| Formula | System | Functional | Remark | QTAIM charge of the attacked Zr center [e] | Bader effective charge of the departing O atom [e] | Bader charge of the molecule-derived O [e] | AIM charge on the hydrogen atom being transferred [e] |
|---|---|---|---|---|---|---|---|
| amorphous ZrO2 | reaction Zr-O + CH3OH → Zr-OCH3 + H-O of one molecule with one Zr-O bond, at one 2.13 Å bond picked as typical, with the attacked Zr bonded to 6 O, and the leaving O to 3 Zr at angles of 110° and 143° to the bond, in the product | r²SCAN+rVV10 | a learned potential made the glass; other bonds change too; the molecule splits at another bond first; the attacked bond doesn't fully break | 2.59 | -1.34 | -1.22 | 0.63 |